{"compound": "4H-SiC", "system": "C_Si–Ti_Si complex, 4H polytype, charge 0, C1 symmetry, local vibrational mode: the 4th highest of 5 found about its light atoms, mostly of atoms other than the defect's C, in a phonon gap", "method": "DFT (r2SCAN)", "remark": "the defect has a further local mode, which wasn't calculated", "proportion of the vibrational mode's kinetic energy localised on one carbon atom 1.63 Å from the defect's carbon": 0.35, "proportion of the vibrational mode's kinetic energy localised on one carbon atom 1.66 Å from the defect's carbon": 0.16, "proportion of the vibrational mode's kinetic energy localised on one carbon atom 1.69 Å from the defect's carbon": 0.12, "fractional contribution to the mode kinetic energy from a Ti atom in the neighbourhood of the defect": 0.04, "fractional contribution to the mode kinetic energy from a C atom in the neighbourhood of the defect": 0.04, "proportion of the vibrational mode's kinetic energy localised on one carbon atom 1.70 Å from the defect's carbon": 0.04}
{"compound": "(100)-oriented TiO₂/GeO₂ superlattice in the rutile structure", "system": "2 and 1 cation planes in turn, stress-free, space group Pnnm, the ideal rutile cell's axes, single domain at 0 K and fixed strain", "method": "DFT (PBEsol)", "remark": "the same calculation in r2SCAN+rVV10 missed its lab check; undoped rutile TiO2 comes out much too soft", "mean out-of-plane relative permittivity over a field sweep of ±1 MV cm⁻¹": 39.7, "ΔP⊥ at an out-of-plane field of 1 MV/cm [μC/cm2]": 3.42, "dielectric energy density under a field of 1 MV/cm applied normal to the layers [J/cm³]": 1.70}
{"compound": "amorphous In-Ga oxide (In:Ga = 3:1)", "system": "O atom (bonded to 4 In; to 3 In without the defect; 2.58 Å from the defect) at interstitial H (charge -1; as a hydroxyl; nearest metals In at 2.5 Å, In at 2.5 Å, In at 2.8 Å, In at 3.0 Å and In at 3.1 Å)", "method": "DFT (r2SCAN)", "remark": "not checked against measurements; a learned potential made the glass; it may ionize in a larger cell; metals trap two of the electrons, and in HSE06 such forms are almost never as stable as charge +1; includes a lasting rearrangement of the glass; without the cell's charged background, about 0.2 eV higher per unit of positive charge; with the core hole its sign may differ", "initial-state oxygen 1s core-electron binding energy minus its mean value in the film without defects [eV]": -0.28, "O 1s binding energy shift in the initial-state approximation, relative to the same atom without the defect [eV]": 0.11}
{"compound": "decomposition of adsorbed CCCCC to adsorbed CCC and adsorbed C2 on Al/Ir-terminated IrAl(110)", "method": "rev-vdW-DF2", "remark": "not checked against measurements", "ΔrE for separately adsorbed species [eV]": -0.06}
{"compound": "polar Pca2₁ phase of ZrO₂ with 3.12 cat.% Ca and compensating vacancies on 1.56% of O sites", "system": "ε = -2% (biaxial), (111) film, Zr₃₁CaO₆₃ SQS supercell, uniform P reversal, spacer and polar layers trading places", "method": "HSE06 on r2SCAN+rVV10 geometries", "remark": "not checked against measurements", "ferroelectric switching barrier [meV per formula unit]": 33.3}
{"compound": "initially bare Si0.5Ge0.5(100), with buckled dimers (p(2×2)), after adsorbing 4.9 HF per nm²", "system": "in-plane supercell area: 1.23 nm2", "method": "r2SCAN+rVV10", "remark": "a rebuilt layer, which a real surface needn't reach; one random arrangement of the alloy", "Q_Bader (mean) of added H bound to 1 Ge [e]": -0.28, "d_H-Ge (avg.), added H bound to 1 Ge [Å]": 1.532}
{"compound": "a-Ga₂O₃", "system": "O atom (bonded to 3 Ga; 3.87 Å from the defect) at interstitial H (charge +1; as a hydroxyl; nearest metals Ga at 2.5 Å, Ga at 2.6 Å, Ga at 2.6 Å, Ga at 3.2 Å and Ga at 3.3 Å)", "method": "DFT (r2SCAN)", "remark": "such values missed their lab check; a learned potential made the glass", "C_Q (e²qQ/h) of ¹⁷O [MHz]": 4.34, "electric-field-gradient (EFG) asymmetry η": 0.34}
{"compound": "gas-phase reaction TiCp(OMe)3 + NH3 → TiCp(NH2)(OMe)2 + MeOH", "method": "ωB97M-V//PBE0-D3(BJ)", "remark": "not checked against measurements; the barrier from the reactants' complex may be much higher", "one-step enthalpic barrier at 298 K, measured from the isolated reactants [kJ/mol]": 65.8, "one-step free-energy barrier at T = 298 K and p = 1 bar, measured from the isolated reactants [kJ/mol]": 118, "one-step free-energy barrier at T = 500 K and p = 1 bar, measured from the isolated reactants [kJ/mol]": 152, "one-step free-energy barrier at T = 700 K and p = 1 bar, measured from the isolated reactants [kJ/mol]": 184}
{"compound": "pristine Rh(111) surface", "system": "reaction AlMe2* → AlMe* + Me* (further dissociation; following AlMe3 → AlMe2* + Me*; the grafted Al is bonded to three Rh of the surface), 0.99 nm² simulation cell", "method": "r2SCAN+rVV10", "remark": "not checked against measurements; r2SCAN+rVV10's magnetism here may be an artefact", "Ea [eV]": 0.01, "reverse activation barrier Ea(rev) [eV]": 0.04}
{"compound": "amorphous InGaZnO_x (In/Ga/Zn molar ratio 1/3/6)", "system": "Zn atom (bonded to 4 O; to 3 O without the defect; 3.88 Å from the defect) at an O vacancy holding one H (charge -1; as H on metal; the missing O was bonded to 1 Ga and 2 Zn; nearest metals Ga at 1.5 Å, Zn at 1.7 Å, Zn at 1.8 Å, Zn at 2.7 Å and Ga at 3.3 Å)", "method": "DFT (r2SCAN)", "remark": "such values missed their lab check; a learned potential made the glass; metals trap two of the electrons, and in HSE06 such forms are almost never as stable as charge +1", "C_Q (e²qQ/h) of ⁶⁷Zn [MHz]": 27.5, "electric-field-gradient (EFG) asymmetry η": 0.86}
{"compound": "H/Ge(111)", "system": "reaction Si2H6(g) + H* → Si2H5* + H2(g) (exchange with a surface group; the molecule's Si atom gives one of its own H atoms to the leaving group, and takes the surface's) at a surface Ge atom, 1.25 nm² simulation cell", "method": "r2SCAN+rVV10", "change in activation energy on including ZPE, with the adsorbed state as the initial state [eV]": -0.11, "ZPE(TS) − ZPE(separated reactants) [eV]": -0.09, "ZPE correction to the adsorption energy of the unreacted adsorbed state [eV]": 0.02, "zero-point vibrational energy (ZPVE) correction to the reaction energy between separated reactants and separated products [eV]": -0.10}
{"compound": "P-4m2 phase of Si₃Ge with nitrogen substituted for 2.08% of its silicon atoms (7.5×10²⁰ dopants per cm³)", "system": "ordered alloy, periodic array of neutral dopants, site beside 4 Si, at the undoped r2SCAN lattice, site symmetry m", "method": "DFT (r2SCAN)", "remark": "not checked against measurements", "mean bond distance between the nitrogen atom and its first neighbours [Å]": 2.177, "minimum nearest-neighbour distance of N [Å]": 1.840, "longest first-neighbour distance around the nitrogen atom [Å]": 3.168, "N off-center displacement [Å]": 0.61, "magnetic moment per dopant atom [μ_B]": 1, "avg. NN bond length of the replaced host atom (undoped) [Å]": 2.362}
{"compound": "gaseous Ru(C2H4)(CO)3⁺", "system": "doublet, cation of: tricarbonyl(ethylene)ruthenium", "method": "ωB97X-D3(BJ)", "minimum Hirshfeld spin population of an individual coordinated CO": 0.00, "highest Hirshfeld spin population on one carbonyl ligand": 0.01}
{"compound": "gaseous InO2", "system": "name: indium dioxide", "method": "binary-encounter-Bethe (BEB) theory on Hartree-Fock orbitals with an ωB97M-V threshold", "remark": "not checked against measurements", "Maxwellian EII rate coefficient at kT_e = 2 eV [m³/s]": 1.3e-16, "Maxwellian EII rate coefficient at kT_e = 3 eV [m³/s]": 1.1e-15, "Maxwellian EII rate coefficient at kT_e = 5 eV [m³/s]": 7.3e-15, "Maxwellian EII rate coefficient at kT_e = 10 eV [m³/s]": 3.9e-14}
{"compound": "gas-phase reaction SiH3OCH3 → SiH3O + CH3", "method": "r2SCAN+rVV10//PBE0-D3(BJ)", "remark": "not checked against measurements", "ΔH_298K of reaction [kJ/mol]": 357.6}
{"compound": "wurtzite GaN", "space_group": "P63mc", "system": "Sc on Ga's site, in the growth that favours it most, with chemical potentials relative to the elements of -3.06 eV for Sc and 0 eV for Ga", "method": "r2SCAN with HSE06 band edges", "remark": "not checked against measurements", "E_form at the VBM (q = 0) [eV]": 1.09, "formation energy ΔEf with the Fermi level at the center of the bandgap [eV]": 1.09}